When (H<sub>3</sub>O)LiSO<sub>4</sub> (space group Pna2<sub>1</sub>) is calculated with DFT-r2SCAN, the stiffness coefficient c<sub>11</sub> is 60.5 GPa, the stiffness coefficient c<sub>12</sub> is 35.6 GPa, the stiffness coefficient c<sub>13</sub> is 19.4 GPa, the stiffness coefficient c<sub>22</sub> is 62.0 GPa, the stiffness coefficient c<sub>23</sub> is 25.2 GPa and the stiffness coefficient c<sub>33</sub> is 43.8 GPa.
When chalcopyrite BeSiAs<sub>2</sub> is calculated with DFT-r2SCAN, the stiffness coefficient c<sub>11</sub> is 147 GPa, the stiffness coefficient c<sub>12</sub> is 51.8 GPa, the stiffness coefficient c<sub>13</sub> is 52.4 GPa, the stiffness coefficient c<sub>33</sub> is 149 GPa, the stiffness coefficient c<sub>44</sub> is 77.9 GPa and the stiffness coefficient c<sub>66</sub> is 77.3 GPa.
When ordered Bi<sub>2</sub>Te<sub>1.5</sub>Se<sub>1.5</sub> (space group R3m) is calculated with r2SCAN+rVV10 and r2SCAN, the stiffness coefficient c<sub>11</sub> is 78.4 GPa, the stiffness coefficient c<sub>12</sub> is 21.2 GPa, the stiffness coefficient c<sub>13</sub> is 18.7 GPa, the stiffness coefficient c<sub>33</sub> is 33.6 GPa, the stiffness coefficient c<sub>44</sub> is 17.1 GPa and the stiffness coefficient c<sub>14</sub> is 8.9 GPa.
When FeOF (space group Pmn2<sub>1</sub>) is calculated with r2SCAN+U and HSE06, the stiffness coefficient c<sub>11</sub> is 304 GPa, the stiffness coefficient c<sub>12</sub> is 117 GPa, the stiffness coefficient c<sub>13</sub> is 125 GPa, the stiffness coefficient c<sub>22</sub> is 181 GPa, the stiffness coefficient c<sub>23</sub> is 125 GPa and the stiffness coefficient c<sub>33</sub> is 191 GPa.
When MgV<sub>2</sub>O<sub>6</sub> (space group Amm2) is calculated with DFT-r2SCAN, the stiffness coefficient c<sub>44</sub> is 8.9 GPa, the stiffness coefficient c<sub>55</sub> is 5.7 GPa and the stiffness coefficient c<sub>66</sub> is 21.3 GPa.
We ran DFT-r2SCAN on K<sub>2</sub>ReH<sub>9</sub> (space group P-62m) and found that its stiffness coefficient c<sub>11</sub> is 33.3 GPa, its stiffness coefficient c<sub>12</sub> is 15.8 GPa, its stiffness coefficient c<sub>13</sub> is 12.1 GPa, its stiffness coefficient c<sub>33</sub> is 30.4 GPa and its stiffness coefficient c<sub>44</sub> is 9.8 GPa.
When Sr6AlMo3O14 (space group C2) is calculated with r2SCAN+U and HSE06, the stiffness coefficient c<sub>46</sub> is -5.0 GPa.
We ran r2SCAN+rVV10 and r2SCAN on In<sub>2</sub>Se<sub>5</sub> (space group Cc) and found that its stiffness coefficient c<sub>11</sub> is 55.1 GPa, its stiffness coefficient c<sub>12</sub> is 12.6 GPa, its stiffness coefficient c<sub>13</sub> is 10.7 GPa, its stiffness coefficient c<sub>22</sub> is 36.9 GPa, its stiffness coefficient c<sub>23</sub> is 13.1 GPa and its stiffness coefficient c<sub>33</sub> is 30.5 GPa.
We ran r2SCAN+rVV10 and r2SCAN on AgAlGeTe4 (space group I-4) and found that its stiffness coefficient c<sub>11</sub> is 48.2 GPa, its stiffness coefficient c<sub>12</sub> is 22.9 GPa, its stiffness coefficient c<sub>13</sub> is 28.6 GPa, its stiffness coefficient c<sub>33</sub> is 50.1 GPa, its stiffness coefficient c<sub>44</sub> is 25.5 GPa and its stiffness coefficient c<sub>66</sub> is 24.6 GPa.
We ran DFT-r2SCAN on MgScO(BO<sub>3</sub>) (space group Pmc2<sub>1</sub>) and found that its stiffness coefficient c<sub>44</sub> is 107 GPa, its stiffness coefficient c<sub>55</sub> is 51.4 GPa and its stiffness coefficient c<sub>66</sub> is 51.6 GPa.
When RbFe(HPO3)2 (space group P63mc) is calculated with r2SCAN+U and HSE06, the stiffness coefficient c<sub>11</sub> is 170 GPa, the stiffness coefficient c<sub>12</sub> is 58.9 GPa, the stiffness coefficient c<sub>13</sub> is 21.8 GPa, the stiffness coefficient c<sub>33</sub> is 40.3 GPa and the stiffness coefficient c<sub>44</sub> is 14.1 GPa.
When Sr<sub>3</sub>SnSe<sub>4</sub> (space group Pmm2) is calculated with r2SCAN+rVV10 and r2SCAN, the stiffness coefficient c<sub>44</sub> is 16.5 GPa, the stiffness coefficient c<sub>55</sub> is 43.4 GPa and the stiffness coefficient c<sub>66</sub> is 17.9 GPa.
When NaDyNiWO6 (space group P21) is calculated with r2SCAN+U and HSE06, the stiffness coefficient c<sub>44</sub> is 74.4 GPa, the stiffness coefficient c<sub>55</sub> is 70.6 GPa, the stiffness coefficient c<sub>66</sub> is 79.5 GPa, the stiffness coefficient c<sub>15</sub> is 4.7 GPa, the stiffness coefficient c<sub>25</sub> is -2.7 GPa and the stiffness coefficient c<sub>35</sub> is 11.7 GPa.
When La<sub>4</sub>O<sub>4</sub>Se<sub>3</sub> (space group Amm2) is calculated with DFT-r2SCAN, the stiffness coefficient c<sub>44</sub> is 46.7 GPa, the stiffness coefficient c<sub>55</sub> is 8.3 GPa and the stiffness coefficient c<sub>66</sub> is 47.2 GPa.
When GaAlS3 (space group Cc) is calculated with DFT-r2SCAN, the stiffness coefficient c<sub>11</sub> is 57.9 GPa, the stiffness coefficient c<sub>12</sub> is 18.6 GPa, the stiffness coefficient c<sub>13</sub> is 17.5 GPa, the stiffness coefficient c<sub>22</sub> is 61.1 GPa, the stiffness coefficient c<sub>23</sub> is 23.0 GPa and the stiffness coefficient c<sub>33</sub> is 109 GPa.
We ran r2SCAN+rVV10 and r2SCAN on ordered InAs<sub>0.5</sub>P<sub>0.5</sub> (space group I-42d) and found that its stiffness coefficient c<sub>11</sub> is 92.1 GPa, its stiffness coefficient c<sub>12</sub> is 52.1 GPa, its stiffness coefficient c<sub>13</sub> is 52.2 GPa, its stiffness coefficient c<sub>33</sub> is 91.9 GPa, its stiffness coefficient c<sub>44</sub> is 42.1 GPa and its stiffness coefficient c<sub>66</sub> is 41.8 GPa.
When AgBiMo<sub>2</sub>O<sub>8</sub> (space group I-4) is calculated with DFT-r2SCAN, the stiffness coefficient c<sub>11</sub> is 138 GPa, the stiffness coefficient c<sub>12</sub> is 81.8 GPa, the stiffness coefficient c<sub>13</sub> is 63.4 GPa, the stiffness coefficient c<sub>33</sub> is 122 GPa, the stiffness coefficient c<sub>44</sub> is 25.4 GPa and the stiffness coefficient c<sub>66</sub> is 42.2 GPa.
When CoSi<sub>3</sub>P<sub>3</sub> (space group P2<sub>1</sub>) is calculated with DFT-r2SCAN, the stiffness coefficient c<sub>44</sub> is 88.3 GPa, the stiffness coefficient c<sub>55</sub> is 111 GPa, the stiffness coefficient c<sub>66</sub> is 73.2 GPa, the stiffness coefficient c<sub>15</sub> is -0.8 GPa, the stiffness coefficient c<sub>25</sub> is -3.6 GPa and the stiffness coefficient c<sub>35</sub> is -0.5 GPa.
We ran r2SCAN+rVV10 and r2SCAN on Ga<sub>2</sub>Te<sub>5</sub> (space group Cc) and found that its stiffness coefficient c<sub>11</sub> is 69.1 GPa, its stiffness coefficient c<sub>12</sub> is 16.1 GPa, its stiffness coefficient c<sub>13</sub> is 10.1 GPa, its stiffness coefficient c<sub>22</sub> is 32.4 GPa, its stiffness coefficient c<sub>23</sub> is 8.5 GPa and its stiffness coefficient c<sub>33</sub> is 28.3 GPa.
When AgMgP<sub>2</sub>O<sub>7</sub> (space group C2) is calculated with r2SCAN and HSE06, the stiffness coefficient c<sub>44</sub> is 73.6 GPa, the stiffness coefficient c<sub>55</sub> is 66.7 GPa, the stiffness coefficient c<sub>66</sub> is 42.1 GPa, the stiffness coefficient c<sub>15</sub> is 8.3 GPa, the stiffness coefficient c<sub>25</sub> is 32.5 GPa and the stiffness coefficient c<sub>35</sub> is 32.3 GPa.
When SrZnF<sub>4</sub> (space group Cmc2<sub>1</sub>) is calculated with DFT-r2SCAN, the stiffness coefficient c<sub>11</sub> is 168 GPa, the stiffness coefficient c<sub>12</sub> is 49.9 GPa, the stiffness coefficient c<sub>13</sub> is 72.7 GPa, the stiffness coefficient c<sub>22</sub> is 88.6 GPa, the stiffness coefficient c<sub>23</sub> is 50.2 GPa and the stiffness coefficient c<sub>33</sub> is 94.0 GPa.
When Hf<sub>3</sub>GeO<sub>8</sub> (space group I-42m) is calculated with DFT-r2SCAN, the stiffness coefficient c<sub>11</sub> is 403 GPa, the stiffness coefficient c<sub>12</sub> is 219 GPa, the stiffness coefficient c<sub>13</sub> is 124 GPa, the stiffness coefficient c<sub>33</sub> is 357 GPa, the stiffness coefficient c<sub>44</sub> is 16.3 GPa and the stiffness coefficient c<sub>66</sub> is 98.6 GPa.
We ran DFT-r2SCAN on monoclinic SrAl<sub>2</sub>O<sub>4</sub> and found that its stiffness coefficient c<sub>46</sub> is 2.6 GPa.
We ran DFT-r2SCAN on Cu2CdSiSe3S (space group Cm) and found that its stiffness coefficient c<sub>11</sub> is 115 GPa, its stiffness coefficient c<sub>12</sub> is 40.8 GPa, its stiffness coefficient c<sub>13</sub> is 58.9 GPa, its stiffness coefficient c<sub>22</sub> is 121 GPa, its stiffness coefficient c<sub>23</sub> is 57.8 GPa and its stiffness coefficient c<sub>33</sub> is 86.8 GPa.